Calculated properties

Pt on Hf's site in amorphous Hf41Si11N48, mean over sites / RPBE on r2SCAN geometries (remark: not checked against measurements; a learned potential made the glass) / substitution energy (against bulk Pt and bulk Hf) 2.43 eV
gas-phase protolysis TaH3Cp2 + N2H4 → TaH2(NH2NH)Cp2 + H2 / transition-state theory with Eckart tunneling on PW6B95-D3(BJ)//ωB97X-D3(BJ) (remark: the same calculation in ωB97M-V missed its lab check on rates; part of the path wasn't followed, so the barrier may be higher) / log10 of the rate constant in cm³ molecule⁻¹ s⁻¹ (100 °C, high-pressure limit) -40.6 / log10 of the rate constant in cm³ molecule⁻¹ s⁻¹ (200 °C, high-pressure limit) -35.0 / log10 of the rate constant in cm³ molecule⁻¹ s⁻¹ (300 °C, high-pressure limit) -31.3 / log10 of the rate constant in cm³ molecule⁻¹ s⁻¹ (400 °C, high-pressure limit) -28.7
reaction Ir(acac)(CO)2* + H* → Ir(CO)2* + Hacac* on Ir(100), Hacac: acetylacetone (enol), acac: acetylacetonate / r2SCAN+rVV10//rev-vdW-DF2 (remark: this method puts whole depositions too far uphill) / reaction energy (each species adsorbed separately) -0.44 eV
lone S atom on free-standing monolayer h-BN with a four-atom defect hole consisting of one B site and its three neighbouring sites / HSE06-D3(BJ) on r2SCAN+rVV10 geometries (remark: r2SCAN+rVV10 missed the one such barrier measured; bonds of the sheet break open; partly strain, at r2SCAN+rVV10's lattice constant) / energy relative to the free atom (at the transition state for passing through) -5.25 eV / energy relative to an adatom on the pristine sheet (at the transition state for passing through) -4.48 eV
4H-SiC [P63mc], C on Si's site next to C on Si's site, 4H polytype, charge +1, spin 1/2, on the quasi-cubic site of Si and the quasi-cubic site of Si, about C1 symmetry, nucleus: C with 4 C at 1.56 to 1.67 Å, part of the defect, 1.56 Å from the atom with the most spin / HSE06 hybrid DFT / principal ¹³C hyperfine value (smallest in size) -23.3 MHz / principal ¹³C hyperfine value (middle in size) -24.6 MHz / principal ¹³C hyperfine value (largest in size) -25.8 MHz / core-polarization part of the isotropic ¹³C hyperfine coupling 2.68 MHz
antimony in place of an zirconium atom in amorphous Zr41Si11N48, avg. over sites / r2SCAN meta-GGA (remark: not checked against measurements; a learned potential made the glass; some hops don't start from their lowest state; other atoms move most in some hops; sites were chosen for an easy hop of the host's atom) / barrier to hop into a neighbouring Zr vacancy 0.74 eV
the gas-phase protolysis ScBr3 + CH3CH2OH → Sc(CH3CH2O)Br2 + HBr / r2SCAN-D4//ωB97X-D3(BJ) (remark: the same calculation in ωB97M-V missed its lab check on transition metals' reaction enthalpies) / reaction enthalpy at 298 K 7.0 kJ/mol
amorphous oxide of In and Zn in the atomic ratio 1:3, O atom (bonded to 2 In and 2 Zn; 3.26 Å from the defect) at an O vacancy with one H 2.4 Å away (charge -1; as H on metal; the missing O was bonded to 1 In and 3 Zn; the metals nearest to the vacant site are In at 1.7 Å, Zn at 1.8 Å, Zn at 2.0 Å, Zn at 2.3 Å and In at 3.3 Å) / r2SCAN meta-GGA (remark: such values missed their lab check; a learned potential made the glass; it may ionize in a larger cell; metals trap two of the electrons, and in HSE06 such forms are almost never as stable as charge +1) / quadrupole coupling C_Q of ¹⁷O -2.18 MHz / field-gradient asymmetry η 0.80
(0001)-oriented α-Al2O3 with a hydroxylated surface (15.3 bridging OH sites/nm²), band of the bend of OH bonded to two Al (mixed with the bend of OH bonded to two Al and Ti; the 2nd highest in wavenumber of 3 such; one mode per cell) at the reacting site after the step O-SiMe3* + TiCl4 → O-TiCl3* + SiMe3Cl (earlier: SiMe3(NMe2) binds at O-H and loses NMe2 as HNMe2), slab model with a cell area of 1.4 nm² / GGA-PBEsol (remark: not checked against measurements; the product may have lower forms; less sure, as it couples to atoms that were held; rough, from few k-points) / infrared intensity (per cell, summed over both in-plane directions) 410 km/mol
strontium and niobium co-doped HfO2, monoclinic P21/c polymorph, 6.25% and 12.5% of cation sites respectively, fully relaxed, single Hf26Nb4Sr2O64 SQS / r2SCAN+rVV10 (remark: not checked against measurements) / Hill bulk modulus 174 GPa / Hill shear modulus 96 GPa
fluorinated (-111)-oriented slab of monoclinic ZrO2 with 18.0 × 10¹⁴ fluorine atoms per cm², ligand transfer F* + HCOOH → HCOO* + HF, which hands HCOO to a top Zr atom (originally bonded to 5 F and 3 O), in-plane supercell area: 1.33 nm2 / r2SCAN+rVV10 (remark: the product has a lower form; the starting site has a lower form; the surface is metastable, as it has a lower form) / length of the new O-Zr bond in the product 2.11 Å
interstitial O in amorphous InGaZnO4, at a site where it rests at charge 0 as a peroxide ion, with O bonded to Ga at 2.00 Å, Zn at 2.28 Å, and O bonded to Ga at 1.93 Å, Zn at 2.14 Å, In at 2.43 Å, Fermi level at the conduction band minimum, against ½O2 / HSE06 hybrid DFT (remark: a learned potential made the glass; not checked against measurements, and a related check on crystals missed; a single hole may be bound too weakly; one site in one model) / formation energy (charge -1) 0.00 eV
MoOCl4 adsorbed on H-terminated Si(111), with one H on each top Si atom, molecular adsorbate, areal density 0.87 nm⁻² / HSE06-D3//r2SCAN+rVV10 (remark: not checked against measurements; the program warned about an electronic state; the gap nearly closes, so it's sensitive to the cell and method) / adsorption energy (negative if bound) -0.74 eV
bixbyite indium(III) oxide [Ia-3, cubic], Mg replacing In (Mg_In), 6-coordinate In site, mean In–O bond length 2.19 Å, spin-only moments 1 μB (charge 0) and 0 μB (charge -1), charge -1 in a higher-lying local minimum / r2SCAN meta-GGA (remark: the same atoms are lower as another defect; the host also self-traps holes; such energies were too low in their lab check) / vertical photoionization energy (hole release from charge 0) 1.15 eV
one adsorbed Ti atom on the bare (110) surface of GaAs / HSE06+D3(BJ)//r2SCAN+rVV10 (remark: the same calculation in r2SCAN+rVV10 missed its lab check on metal adatoms; the adatom is metastable, as it's lower once it enters or rearranges the surface; it lies within the top layers, so is no ordinary adatom; functionals disagree on its spin) / adsorption energy from the free atom (negative if bound) -3.627 eV
CoSi2(111) without adsorbates, its outer trilayer consisting of one Co plane between two Si planes, O atom (in O3Ru; bonded to Ru, and to Si of the surface; O-Ru 2.01 Å, O-surface Si 1.62 Å) of reacted RuO4 (split into O3Ru (on Co and Si) and O (on Co and Si)), adsorbed at an areal density of 0.91/nm² / PBEsol ΔSCF on r2SCAN+rVV10 geometries (remark: not checked against measurements; other products may be lower) / core-level O 1s binding-energy shift (relative to O bonded to Ru in gaseous RuO4, after adding the adsorbate-free surface's work function) -4.68 eV
V_As–F complex near the interface of Al2O3 with In-terminated InAs(001), d = 2.0 Å into InAs, measured from interface 1 (Al2O3 on the upper, cation-terminated (001) face of InAs) / TASK (remark: one site in one model; one charge is only metastable; includes a wider rearrangement of the stack; its depth differs with its charge; the same calculation in HSE06 missed its lab check) / transition level above valence band of InAs (+2/+1) 0.65 eV
amorphous oxide of In and Zn in the atomic ratio 1:5, interstitial H (charge -1) / r2SCAN meta-GGA (remark: not checked against measurements; a learned potential made the glass; with the core hole its sign may differ; some sites aren't minima in HSE06; some sites include a lasting rearrangement of the glass; most sites probably have a lower form) / scatter (1σ) of the initial-state O 1s binding-energy shift (among 24 sites, each averaged over the O within 4 Å of the defect, relative to the same atoms without it) 0.11 eV
a free-standing (100) film of 6 cation layers cut from polar orthorhombic (Pca21) Hf0.5Zr0.5O2, polar axis c, Hf and Zr in alternate planes, 1×2 cell, bare, doped with 2 Sm for Hf and 1 O vacancy per 51 Å² cell, dopants in the middle layers / r2SCAN+rVV10 (remark: not checked against measurements; the doped film is only metastable) / mean effective coordination number of Sm 6.15 / mean bond length of Sm 2.297 Å / mean Bader charge of Sm 2.10 e / shortest distance from Sm to Sm 3.66 Å / shortest distance from Sm to O vacancy 2.01 Å / mean change in the bond vectors far from the dopants 0.13 Å
W2C (tungsten semicarbide) [P-31m, trigonal], O at a vacancy trap on the C sublattice, lowest-energy C site, O coordinated by 4 W and 2 C / r2SCAN meta-GGA / shortest O-W distance 1.95 Å / shortest O-C distance 2.51 Å / distance of O from the nearest ideal W site (an occupied one) 1.71 Å / distance of O from the nearest vacated C site 1.9 Å
first intermediate of the wet-etch step in which aqueous OH⁻ breaks the Si-Si bond of Si(SiH3)2(OH)-SiH3 (cluster model of silicon), 6 further explicit waters, etchant at 1 mol/L, associative path; at this point: adduct / ωB97M-V/SMD//B3LYP-D4 / Si-Si Wiberg bond order (bond to the leaving group) 0.92 / intrinsic atomic orbital charge on the central Si 0.77 e / intrinsic atomic orbital charge on the leaving Si 0.29 e
clean monoclinic HfO2(-111) slab, surface O atom (bonded to 2 Hf, and to Mo of the adsorbate; 0.1 Å above the adsorbate-free surface's top heavy atom) beside intact adsorbed MoOCl4, adsorbed at an areal density of 0.76/nm² / r2SCAN+rVV10 / shortest bond length O-Hf 2.18 Å / longest bond length O-Hf 2.32 Å / bond length O-Mo (to the adsorbate) 1.84 Å
amorphous oxide of In and Ga in the atomic ratio 2:1, Ga atom (bonded to 5 O; 2.54 Å from the defect) at interstitial H (charge -1; as a hydroxyl; nearest metals Ga at 2.5 Å, In at 2.6 Å, In at 2.7 Å, Ga at 2.8 Å and In at 3.5 Å) / LAK on r2SCAN geometries (remark: such values missed their lab check; a learned potential made the glass; it may ionize in a larger cell; metals trap two of the electrons, and in HSE06 such forms are almost never as stable as charge +1) / quadrupole coupling C_Q of ⁷¹Ga -12.4 MHz
amorphous oxide of In and Ga in the atomic ratio 1:2, O atom (bonded to 1 In and 2 Ga; 2.23 Å from the defect) at interstitial H (charge +1; as a hydroxyl; nearest metals Ga at 2.5 Å, In at 2.9 Å, In at 2.9 Å, Ga at 3.0 Å and Ga at 3.2 Å) / HSE06 on r2SCAN geometries (remark: such values missed their lab check; a learned potential made the glass; the structure isn't a minimum in HSE06) / quadrupole coupling C_Q of ¹⁷O 5.29 MHz
V2AlC (vanadium aluminum carbide) [P6_3/mmc, hexagonal], Mg diffusion by exchange with a vacancy, Al-site substitutional–vacancy pair, vacancy also on the Al site / PBEsol on r2SCAN geometries (remark: not checked against measurements; activation energies built on it missed their lab check) / migration barrier (within the (001) plane) 0.85 eV / top of the highest hop in which the guest moves (above the lowest guest-vacancy pair) 0.79 eV
amorphous oxide of In and Ga in the atomic ratio 1:5, Ga atom (bonded to 5 O; 3.57 Å from the defect) at interstitial H (charge -1; as H on metal; nearest metals Ga at 1.5 Å, Ga at 2.7 Å, Ga at 2.8 Å, Ga at 2.9 Å and Ga at 3.1 Å) / r2SCAN meta-GGA (remark: not checked against measurements; a learned potential made the glass; usually not the lowest form at this charge; without the cell's charged background, about 0.2 eV higher per unit of positive charge; with the core hole its sign may differ) / initial-state Ga 1s binding-energy shift (relative to its element's mean in the defect-free film) -0.29 eV / initial-state Ga 1s binding-energy shift (relative to the same atom without the defect) -0.18 eV
amorphous In-Ga-Zn oxide (In:Ga:Zn = 1:3:6), O atom (bonded to 1 Ga and 2 Zn; 3.22 Å from the defect) at interstitial H (charge +1; as a hydroxyl; nearest metals Ga at 2.5 Å, Zn at 2.6 Å, In at 3.0 Å, Zn at 3.0 Å and Zn at 3.1 Å) / r2SCAN meta-GGA (remark: not checked against measurements; a learned potential made the glass; without the cell's charged background, about 0.2 eV higher per unit of positive charge; with the core hole its sign may differ) / initial-state O 1s binding-energy shift (relative to its element's mean in the defect-free film) 0.16 eV / initial-state O 1s binding-energy shift (relative to the same atom without the defect) 0.11 eV
ZnO (zinc(II) oxide), Pd replacing Zn (Pd_Zn), charge -1, spin 1/2, about Cs symmetry, nucleus: O with 4 Zn at 1.98 to 1.99 Å, 3.09 Å from the atom with the most spin / r2SCAN on HSE06 geometries / quadrupole coupling eQVzz/h of ¹⁷O 0.55 MHz / net spin on the atom (in its Voronoi cell) 0.026 electrons
c-boron arsenide, C replacing As (C_As), charge -1, Td symmetry, local vibrational mode: the highest of 4, 3-fold degenerate / HSE06 at r2SCAN's lattice (remark: may lie within the host's longitudinal optical band) / harmonic wavenumber (64-site cell, one k-point) 747 cm-1
monolayer of MoS2, then modified (S replaced by 2 O: 8.6 per nm²), recoil ejection of MoO from the surface, outward-normal kick to the whole MoO group incl. shared ligands, 3 Mo-S, 3 Mo-O and 1 O-Mo bonds to the surface, Mo 3.35 Å below the highest atom, 1.40 nm² cell, 0 K, one trajectory, 11.96 eV recoil, departing fragment = kicked atoms plus ligands that stayed on them, minus any that broke away / r2SCAN molecular dynamics / magnetic moment within the departing fragment's atomic spheres (at 125.77 fs) 1.54 μB / magnetic moment within the departing fragment's atomic spheres (at 167.59 fs) 1.36 μB / magnetic moment within the departing fragment's atomic spheres (at 221.59 fs) 1.44 μB
AlN (aluminum nitride), Ga–Hf defect pair (Ga_Al–Hf_Al), q = -1 / r2SCAN meta-GGA / Bader charge of N (one atom 2.0 Å from the defect's centre) -2.20 e / Bader charge of N (one atom 2.2 Å from the defect's centre) -2.27 e / Bader charge of N (mean over 2 atoms 2.6 Å from the defect's centre) -2.24 e / Bader charge of Al (mean over 2 atoms 2.7 Å from the defect's centre) 2.41 e / Bader charge of Al (mean over 2 atoms 2.9 Å from the defect's centre) 2.41 e / Bader charge of N (mean over 2 atoms 3.0 Å from the defect's centre) -2.24 e
aqueous-phase Hf–O bond scission in the cluster model Hf(OH)3–OY(OH)2(H2O) of doped or mixed HfO2, etchant H2O2 with its O–O bond unbroken, 1 M etchant, 3 more waters treated explicitly, bond from the metal to the incoming group forms first / r2SCAN-D4/SMD//B3LYP-D4 (remark: this method missed its lab check; includes the metal's uptake of water; the metal may hold too few waters; forms with a further bridge, which can be much lower, were left out) / Gibbs energy of the product complex relative to the separated reactants (25 °C) -106.7 kJ/mol